Calculated properties

crystal & space group & method & result & lab value \\
\hline
SrIr$_{3}$B$_{2}$ & P6/mmm & DFT (r2SCAN) & density 13.86 g/cm^3; energy above the lowest-energy combination of other phases 34 meV per atom; cohesive energy (E$_{coh}$) 6.48 eV/atom; total density of states (TDOS) at E$_{F}$ 0.18 per eV per atom & - \\
Nb$_{2}$CH$_{2}$ & P-3m1 & DFT (r2SCAN) & density 7.14 g/cm^3; cohesive energy (E$_{coh}$) 5.51 eV/atom; total density of states (TDOS) at E$_{F}$ 0.36 per eV per atom & - \\
BaLaGa & Cmcm & DFT (PBE) & density 4.88 g/cm^3; energy above the lowest-energy combination of other phases 55 meV per atom; cohesive energy (E$_{coh}$) 3.25 eV/atom; total density of states (TDOS) at E$_{F}$ 1.43 per eV per atom & - \\
Mg$_{5}$Pd$_{4}$Pt$_{2}$Hg & P4mm & DFT (r2SCAN) & density 9.89 g/cm^3; energy above the lowest-energy combination of other phases 55 meV per atom; cohesive energy (E$_{coh}$) 3.74 eV/atom; total density of states (TDOS) at E$_{F}$ 0.22 per eV per atom & - \\
double perovskite Nd$_{2}$ZnTiO$_{6}$ & - & DFT (r2SCAN) & density 6.85 g/cm^3; energy above the lowest-energy combination of other phases 0 meV per atom & - \\
AcPaO$_{4}$ & Cmc2$_{1}$ & r²SCAN+rVV10 & density 8.59 g/cm^3; cohesive energy (E$_{coh}$) 7.54 eV/atom & - \\
chalcopyrite silver aluminium sulfide & - & DFT (r2SCAN) & density 3.90 g/cm^3; energy above the lowest-energy combination of other phases -81 meV per atom; cohesive energy (E$_{coh}$) 4.00 eV/atom & density = 3.94 g/cm³ (chalcopyrite) \\
NaMgAs & P4/nmm & r²SCAN+rVV10 & density 2.99 g/cm^3; energy above the lowest-energy combination of other phases -96 meV per atom; cohesive energy (E$_{coh}$) 2.79 eV/atom & - \\
CsAu(BrO$_{3}$)$_{4}$ & C2 & DFT (r2SCAN) & density 4.37 g/cm^3; energy above the lowest-energy combination of other phases 281 meV per atom; cohesive energy (E$_{coh}$) 2.46 eV/atom & - \\
Ti$_{3}$Ta$_{2}$Al$_{3}$ & P6$_{3}$/mcm & DFT (r2SCAN) & density 7.03 g/cm^3; cohesive energy (E$_{coh}$) 5.34 eV/atom; total density of states (TDOS) at E$_{F}$ 0.44 per eV per atom & - \\
LiGaSnS4 & I-4 & r²SCAN+rVV10 & density 3.36 g/cm^3; energy above the lowest-energy combination of other phases 45 meV per atom; cohesive energy (E$_{coh}$) 3.78 eV/atom & - \\
AcRuGa2 & P21/m & DFT (r2SCAN) & density 8.77 g/cm^3; energy above the lowest-energy combination of other phases 38 meV per atom; cohesive energy (E$_{coh}$) 4.41 eV/atom; total density of states (TDOS) at E$_{F}$ 0.67 per eV per atom & - \\
Sr$_{2}$BiTaO$_{6}$ & R3 & DFT (r2SCAN) & density 7.28 g/cm^3 & - \\
RbGaMo$_{2}$O$_{8}$ & P-3m1 & DFT (r2SCAN) & density 3.81 g/cm^3; energy above the lowest-energy combination of other phases -7 meV per atom; cohesive energy (E$_{coh}$) 5.30 eV/atom & - \\
NdPaN$_{2}$Se & P2/m & DFT (r2SCAN) & density 8.42 g/cm^3; energy above the lowest-energy combination of other phases -43 meV per atom & - \\
lithium tetrachlorozincate & I4/mmm & DFT (r2SCAN) & density 2.79 g/cm^3; cohesive energy (E$_{coh}$) 3.13 eV/atom & - \\
CaCo2O4 & P21/m & DFT (PBEsol) & density 5.01 g/cm^3 & - \\
ThSiTe & P4/nmm & r²SCAN+D4 & density 8.01 g/cm^3; energy above the lowest-energy combination of other phases 69 meV per atom; total density of states (TDOS) at E$_{F}$ 0.19 per eV per atom & density = 7.97 g/cm³ (tetragonal, powder, directly measured) \\
Mg$_{2}$PtZn & Fm-3m & DFT (r2SCAN) & density 7.98 g/cm^3; energy above the lowest-energy combination of other phases 68 meV per atom; cohesive energy (E$_{coh}$) 3.19 eV/atom; total density of states (TDOS) at E$_{F}$ 0.27 per eV per atom & - \\
CaRhF6 & R-3 & DFT (r2SCAN) & density 3.66 g/cm^3; energy above the lowest-energy combination of other phases -31 meV per atom; cohesive energy (E$_{coh}$) 4.27 eV/atom & - \\
Ba$_{2}$Pt & Fm-3m & r²SCAN+rVV10 & density 7.13 g/cm^3; energy above the lowest-energy combination of other phases 7 meV per atom; cohesive energy (E$_{coh}$) 4.19 eV/atom; total density of states (TDOS) at E$_{F}$ 0.57 per eV per atom & - \\
TlGaF4 & Cmcm & r²SCAN+rVV10 & density 6.79 g/cm^3; energy above the lowest-energy combination of other phases 7 meV per atom; cohesive energy (E$_{coh}$) 4.15 eV/atom & - \\
Be$_{4}$TeSe$_{3}$ & P-43m & vdW-DF-cx & density 4.50 g/cm^3; energy above the lowest-energy combination of other phases 30 meV per atom & - \\
Mg2Pt2BiSb & I-42d & DFT (r2SCAN) & density 9.83 g/cm^3; energy above the lowest-energy combination of other phases 7 meV per atom; cohesive energy (E$_{coh}$) 3.96 eV/atom; total density of states (TDOS) at E$_{F}$ 0.47 per eV per atom & - \\